Calculations on GaScAl2O6 in R3, No. 146 with PBEsol yield a conduction-band effective mass of 0.43 m_e.